First-principles data

the reaction Si3H8* → SiH3SiHSiH3* + H* on Ru/Si-terminated CsCl-type RuSi(110) precovered with 2.1 tmm per nm², 0.97 nm² cell, tmm: trimethylenemethane | optB88-vdW//rev-vdW-DF2 (remark: the same calculation in rev-vdW-DF2 missed its lab check on clean surfaces' barriers; the barrier may be far too high, as the path may not begin at the reactant's lowest pose; the clean surface was searched harder than the layer) | energy of the transition state less that on the clean surface, both relative to the gas: 0.74 eV
aqueous hydrolysis of the silicon–nitrogen bond by H2O in silicon nitride modeled as the SiF₃-NHSiF₃ cluster, microsolvated by 3 additional waters, in pure water, associative channel | B3LYP-D4/C-PCM (remark: this method missed its lab check; ωB97M-V's Si-N barriers are far below those from measured etch rates) | Gibbs energy rise at 25 °C (between the two points that set ωB97M-V's barrier): 38.4 kJ/mol
amorphous InGaZnO_x (In/Ga/Zn molar ratio 3/1/1), Zn atom (bonded to 4 O; 2.72 Å from the defect) at an O vacancy holding two H (charge 0; as two H on metals; the missing O was bonded to 2 In and 1 Ga; nearest metals In at 1.8 Å, Ga at 2.0 Å, In at 2.9 Å, Zn at 3.1 Å and In at 3.3 Å) | r²SCAN (remark: such values missed their lab check; a learned potential made the glass; includes a lasting rearrangement of the glass) | quadrupole coupling C_Q of ⁶⁷Zn: 18.8 MHz | field-gradient asymmetry η: 0.68
N on O's site with added H near the interface of amorphous Al2O3 on amorphous InGaZnO4, 2.7 Å into the amorphous Al2O3 from interface 1 | HSE06 (remark: one site in one model; a metastable level; the passivant doesn't stay bonded at the defect; includes a wider rearrangement of the stack; this method missed its lab check) | transition level above valence band of amorphous InGaZnO4 (+3/+2): 2.07 eV | transition level above valence band of amorphous InGaZnO4 (+2/+1): 1.83 eV
N replacing Si near the interface of SiO₂ on Si(001), 1.5 Å into the Si from interface 2, at a site bonded to 2 O + 2 Si | HISS (remark: one site in one model; a nearby site is lower; a lower state of another sort isn't counted; includes a wider rearrangement of the stack; its rebonding leaves an atom further out short of a bond; the same calculation in HSE06 missed its lab check) | transition level above valence band of Si (0/-1): 0.72 eV
a-TiO₂(001) (a = anatase), initially bare, with 3.1 O per nm² each replaced by 2 F, 1.28 nm² surface cell | r2SCAN+rVV10 (remark: the starting surface has a lower form) | number of broken back bonds in the cell: 0
4H-SiC (P63mc) doped with beryllium to 3.0×10²¹ cm⁻³ (6.25% of the silicon sites), neutral dopants periodically arranged on hexagonal sites (4 C neighbors, symmetry 3m), undoped lattice constants from r2SCAN, SOC omitted | LAK on r2SCAN geometries (remark: not checked against measurements; another form is close in energy, and other methods may prefer it; its carriers are neither clearly free nor bound) | magnetic moment per dopant: 0.42 μB | magnetic moment on Be: 0.03 μB | magnetic moment on Be's neighbors: 0.22 μB
titanium-doped HfO₂ in the polar Pca2_1 phase, Ti on 6.25% of cation sites, (001) film with εxx = εyy = 0% in the film plane, one Hf₃₀Ti₂O₆₄ SQS supercell, homogeneous reversal, former spacer layers carrying the polarization afterwards and former polar layers acting as spacers | r²SCAN (remark: the same calculation in r2SCAN+rVV10 missed its lab check; real films switch at far lower fields) | intrinsic coercive field from the path's steepest slope (forward): 25.0 MV/cm | intrinsic coercive field from the path's steepest slope (backward): 22.5 MV/cm
Ta (space group Im-3m), Os migration by the vacancy mechanism, on Ta's site, paired with a vacancy of Ta | optB86b-vdW on r2SCAN geometries (remark: not checked against measurements) | migration barrier (in all three dimensions): 2.12 eV | top of the highest hop in which the guest moves (above the lowest guest-vacancy pair): 2.12 eV | solute-vacancy binding energy (positive if they attract): 0.28 eV
gaseous Y(EtCp), name: (ethylcyclopentadienyl)yttrium | G0W0@ωB97X-D3(BJ)//ωB97X-D3(BJ) (remark: not checked against measurements; a ground state's spin is unsure) | binding energy of occupied level 13 (counted from the highest, with levels of like energy grouped): 17.8 eV | binding energy of occupied level 14 (counted from the highest, with levels of like energy grouped): 18.2 eV | binding energy of occupied level 15 (counted from the highest, with levels of like energy grouped): 20.5 eV | binding energy of occupied level 16 (counted from the highest, with levels of like energy grouped): 22.5 eV | binding energy of occupied level 17 (counted from the highest, with levels of like energy grouped): 24.8 eV | binding energy of occupied level 18 (counted from the highest, with levels of like energy grouped): 27.0 eV
clean (010) surface of β-Ga₂O₃, surface Ga atom (bonded to 3 O, and to F of the adsorbate; 0.1 Å below the adsorbate-free surface's top heavy atom; one of 3 alike) beside intact adsorbed MoF6, surface coverage 0.73 nm⁻² | HSE06 ΔSCF on r2SCAN+rVV10 geometries (remark: its lab check passed, but had no case like this; the surface is metastable, as it has a lower form; partly dissociated, with a bond stretched by over 18%; at best metastable, as a reacted form is lower; a bond of the surface opens) | core-level Ga 2p3/2 binding-energy shift (relative to the substrate's own line): -0.11 eV
pristine p(2×2)-reconstructed Ge(100) with buckled dimers, surface Ge atom (bonded to 3 Ge, and to N of the adsorbate; 0.6 Å below the adsorbate-free surface's top heavy atom; one of 2 alike) beside intact adsorbed Zr(NMe2)4, surface coverage 0.78 nm⁻² | r2SCAN on r2SCAN+rVV10 geometries | Bader charge of Ge (ground state): 0.30 e | Bader charge of Ge (with the core hole, counting its charge): 0.09 e
ordered In₀.₇₅Al₀.₂₅As (space group P4̄3m), interstitial Ar atom, chemically ordered alloy | DD-RSH-CAM (remark: the carriers may be the host's own; a charge may not be stable; a lower state may be missing; spin-orbit coupling matters here, and is left out; this method missed its lab check) | transition level above valence band (+2/0): 0.24 eV | transition level below conduction band (+2/0): 0.91 eV
CuInP₂S₆-type CuInP₂Se₆ monolayer, +1% equibiaxial strain, geometry optimization from a polar initial guess, dipole moment upward | r2SCAN+rVV10 (remark: not checked against measurements) | calculated band gap: 1.34 eV
bare Rh(111), S atom (in CH3S; bonded to C, and to 3 Rh of the surface) of reacted MeSH (split into CH3S (on Rh) and H (on Rh)), coverage 1.01 per nm² | r2SCAN on r2SCAN+rVV10 geometries (remark: other products may be lower) | Bader charge of S (ground state): -0.14 e | Bader charge of S (with the core hole, counting its charge): -0.27 e | adsorbate's gain of Bader electrons with the core hole (which overstates the charge transfer): 0.97
wurtzite ZnO(101̄0) face after fluorination to 11.9 F atoms per nm², C atom (bonded to 3 H and C) of intact adsorbed EtSH, surface coverage 0.75 nm⁻² | r2SCAN+rVV10 (remark: the surface is metastable, as it has a lower form; a bond of the surface opens) | bond length C-H: 1.09 Å | bond length C-C: 1.51 Å | height above the adsorbate-free surface's top heavy atom: 2.4 Å